Crystal & Space group & System & Method & Remark & Result \\
\hline
zincite (zinc oxide) & - & complex of an Ag atom occupying a Zn lattice site and a Li atom occupying a Zn lattice site, charge 0, spin 1, about Cs symmetry, nucleus: O with 3 Zn at 1.95 to 1.99 Å and 1 Ag at 2.12 Å, 2.12 Å from the atom with the most spin, mean of 2 alike & hybrid DFT (HSE06) & - & ¹⁷O A-tensor eigenvalue of smallest magnitude -2.86 MHz; principal component of A(¹⁷O) with the second-largest magnitude 3.58 MHz; ¹⁷O A-tensor eigenvalue of largest magnitude -34.1 MHz; core contribution to the ¹⁷O Fermi contact term 12.5 MHz \\
zinc-blende gallium arsenide & - & complex of a Sn atom occupying a Ga lattice site and a Ga vacancy, charge 0, spin 1, about Cs symmetry, nucleus: As with 4 Ga at 2.45 to 2.48 Å, 4.1 Å from the atom with the most spin, mean of 2 alike & hybrid DFT (HSE06) & probably depends on the cell's size; the isotropic part lacks core polarization; in a test radical the isotropic part was over 25% off the all-electron value & ⁷⁵As isotropic hfcc 7.45 MHz; ⁷⁵As anisotropic hyperfine constant b (A∥ = a + 2b) 9.43 MHz \\
amorphous In-Ga-Zn oxide (In:Ga:Zn = 1:4:1) & - & O atom (bonded to 3 Ga; 2.75 Å from the defect) at an O vacancy (charge +2; the missing O was bonded to 2 Ga and 1 Zn; nearest metals Ga at 2.2 Å, Zn at 2.5 Å, Ga at 2.9 Å, Ga at 3.0 Å and Ga at 3.2 Å) & LAK on r2SCAN geometries & such values missed their lab check; a learned potential made the glass; includes a lasting rearrangement of the glass & electric quadrupole coupling constant C_Q of the O-17 nucleus 5.71 MHz \\
bare Mo(110) slab & - & Si atom (in SiH; bonded to H, and to 4 Mo of the surface) of reacted SiH3 (split into SiH (on Mo) and 2 × H (on Mo)), coverage = 0.89/nm2 & RPBE ΔSCF on r2SCAN+rVV10 geometries & its lab check passed, but had no case like this; other products may be lower & Si 2p3/2 BE (vs. E$_{F}$, one-point calibration to experiment) 98.66 eV \\
α-Al2O3 & R-3c & C on Al's site next to Mg on Al's site, charge -1, spin 1/2, about C1 symmetry, nucleus: O with 1 C at 1.41 Å and 3 Al at 1.95 to 2.13 Å, 1.41 Å from the atom with the most spin & hybrid DFT (HSE06) & - & ¹⁷O isotropic hyperfine coupling constant -33.9 MHz; anisotropic ¹⁷O hyperfine coupling constant b (A∥ = a + 2b) -10.8 MHz; e²qQ/h for ¹⁷O -8.84 MHz; nuclear quadrupole coupling asymmetry η 0.25; site spin magnetisation (Voronoi-cell integration) 0.054 electrons; atomic s spin population ρ$_{s}$ (PAW sphere) 0.003 electrons \\
HfF4(100) with one added HfF4 unit & - & reaction Hf* + 4 F* + 3 CH3OH(g) → HfF(OCH3)3(g) + 3 HF(g) at the added Hf atom (originally bonded to 6 F), 1.52 nm² cell & ωB97M-V//r2SCAN+rVV10 & r2SCAN+rVV10 missed its lab check on which materials etch & overall reaction energy per atom removed 3.40 eV \\
the aqueous cleavage of the Si-P bond of SiH2(OH)-PH2 (a cluster model of phosphorus-doped silicon) by water (helped by NH3) & - & 3 further explicit waters, etchant at 1 mol/L, associative path & ωB97M-V/SMD//B3LYP-D4 & this method missed its lab check & ΔG(separated reactants → reactant complex) at 25 °C 20.2 kJ mol⁻¹; Gibbs free energy difference ΔG at 25 °C of transition state 1 (Si-O formation accompanied by H transfer) with respect to the sum of the isolated reactants 52.0 kJ mol⁻¹; ΔG for forming the first intermediate, an adduct, from the separate reactants at 25 °C 39.1 kJ mol⁻¹; Gibbs free energy of TS2 (Si–P bond cleavage) relative to the separated reactants at 25 °C 41.9 kJ mol⁻¹; ΔG(separated reactants → Int2) at 25 °C, with the bond cleaved and a new substituent on the central atom 13.3 kJ mol⁻¹; Gibbs free energy of TS3 (H transfer) relative to the separated reactants at 25 °C 22.9 kJ mol⁻¹ \\
amorphous In-Ga-Zn oxide (In:Ga:Zn = 1:1:2) & - & O atom (bonded to 4 Zn; 3.32 Å from the defect) at interstitial H (charge -1; as a hydroxyl; nearest metals Zn at 2.5 Å, Ga at 2.5 Å, Zn at 2.6 Å, Ga at 2.7 Å and Zn at 2.8 Å) & DFT (r2SCAN) & such values missed their lab check; a learned potential made the glass; metals trap two of the electrons, and in HSE06 such forms are almost never as stable as charge +1; includes a lasting rearrangement of the glass & electric quadrupole coupling constant C_Q of the O-17 nucleus 3.05 MHz; asymmetry parameter of the nuclear quadrupole interaction 0.82 \\